First-principles data

monoclinic TcBaBr₆ [#12] | r2SCAN+rVV10 shifted to the HSE06 gap | RI at 589 nm (28° from the c axis) 2.48 | n_b(589 nm) 2.48 | refractive index for 589 nm light polarised at an angle of 47° to the a-axis 2.55
CuZn(SO4)2 [P21/c] | r2SCAN shifted to the HSE06 gap | refractive index at 589 nm normal to the bc plane 1.68 | n_b(589 nm) 1.74 | n (E ∥ c, λ = 589 nm) 1.78
rhombohedral V₃Zn₂O₈ [#166] | r2SCAN+U shifted to the HSE06 gap | n(E ⊥ c) at 589 nm 2.66 | n (E ∥ c, λ = 589 nm) 2.18
Rb2CoCl4 [Pnma] | r2SCAN+U+rVV10 shifted to the HSE06 gap | refractive index n along [100] at λ = 589 nm 1.67 | n_b(589 nm) 1.65 | n (E ∥ c, λ = 589 nm) 1.65
trigonal IrHgRbF₆ [#149] | r2SCAN shifted to the HSE06 gap with spin–orbit coupling | n(E ⊥ c) at 589 nm 2.47 | n (E ∥ c, λ = 589 nm) 1.56
orthorhombic Hg₅O₄Br₂ [#72] | r2SCAN shifted to the HSE06 gap | refractive index n along [100] at λ = 589 nm 2.56 | n_b(589 nm) 2.62 | n (E ∥ c, λ = 589 nm) 2.60
trigonal CoC₆N₆H₃ [#162] | r2SCAN shifted to the HSE06 gap | n(E ⊥ c) at 589 nm 1.69 | n (E ∥ c, λ = 589 nm) 1.75
tetragonal U₂SrRb₂O₇ [#139] | r2SCAN+U shifted to the HSE06 gap | n(E ⊥ c) at 589 nm 1.91 | n (E ∥ c, λ = 589 nm) 1.98
Rb3CrF7 [P4/mbm] | r2SCAN+U shifted to the HSE06 gap | n(E ⊥ c) at 589 nm 1.53 | n (E ∥ c, λ = 589 nm) 1.56
Sr2Ge3O8 [C2/m] | r2SCAN shifted to the HSE06 gap | refractive index for 589 nm light polarised at an angle of 11° to the a-axis 1.82 | RI at 589 nm (30° from the c axis) 1.84 | n_b(589 nm) 1.84
trigonal MnLiNaTe₂ [#156] | r2SCAN+rVV10 shifted to the HSE06 gap | n(E ⊥ c) at 589 nm 2.55 | n (E ∥ c, λ = 589 nm) 2.56
AcCuPuO6 [C2] | r2SCAN shifted to the HSE06 gap | n (E ∥ c, λ = 589 nm) 2.26 | n_b(589 nm) 2.49 | refractive index at 589 nm normal to the bc plane 2.53
Rb2PbThSe4 [P2/m] | r2SCAN+rVV10 shifted to the HSE06 gap | refractive index at 589 nm normal to the ab plane 2.45 | n_b(589 nm) 2.71 | refractive index n along [100] at λ = 589 nm 2.77
rhombohedral LuLi₃S₃ [#148] | r2SCAN shifted to the HSE06 gap | n(E ⊥ c) at 589 nm 2.20 | n (E ∥ c, λ = 589 nm) 2.22
K2CO3 [P63/mmc] | r2SCAN shifted to the HSE06 gap | n(E ⊥ c) at 589 nm 1.56 | n (E ∥ c, λ = 589 nm) 1.45; vs observed: K2CO3 (monoclinic): refractive index 1.531 (at 589 nm, single value listed); K2CO3 (phase not stated): refractive index 1.531 (anisotropic crystal)
tetragonal ZnNa₂SiS₄ [#82] | r2SCAN shifted to the HSE06 gap | n(E ⊥ c) at 589 nm 2.15 | n (E ∥ c, λ = 589 nm) 2.10
triclinic C₁₄H₆CrO₆S [#2] | r2SCAN+rVV10 shifted to the HSE06 gap | refractive index for 589 nm light polarised at an angle of 6° to the a-axis 1.91 | RI at 589 nm (43° from the c axis) 2.11 | principal refractive index at 589 nm (39° from b) 3.10
monoclinic Al₂Na₂SiS₆ [#9] | r2SCAN shifted to the HSE06 gap | n_b(589 nm) 2.04 | refractive index at 589 nm normal to the bc plane 2.07 | n (E ∥ c, λ = 589 nm) 2.08
orthorhombic YGdO₃ [#62] | r2SCAN shifted to the HSE06 gap | refractive index n along [100] at λ = 589 nm 2.01 | n_b(589 nm) 1.96 | n (E ∥ c, λ = 589 nm) 2.02
rhombohedral AuK₃Se₂ [#167] | r2SCAN+rVV10 shifted to the HSE06 gap | n(E ⊥ c) at 589 nm 1.92 | n (E ∥ c, λ = 589 nm) 2.36
orthorhombic USr₂S₄ [#55] | r2SCAN+rVV10 shifted to the HSE06 gap | refractive index n along [100] at λ = 589 nm 2.24 | n_b(589 nm) 2.26 | n (E ∥ c, λ = 589 nm) 2.38
monoclinic In₂Na₂TeS₆ [#12] | r2SCAN shifted to the HSE06 gap | n(589 nm) nearly ⊥ ab 2.86 | refractive index for 589 nm light polarised at an angle of 5° to the a-axis 3.23 | n_b(589 nm) 3.33
monoclinic Ba₄GaCN₅ [#14] | r2SCAN shifted to the HSE06 gap | RI at 589 nm (27° from the c axis) 2.40 | n_b(589 nm) 2.43 | refractive index for 589 nm light polarised at an angle of 19° to the a-axis 2.53
monoclinic AlBeH₅ [#15] | r2SCAN shifted to the HSE06 gap | refractive index for 589 nm light polarised at an angle of 3° to the a-axis 1.83 | n_b(589 nm) 1.83 | n(589 nm) nearly ⊥ ab 1.88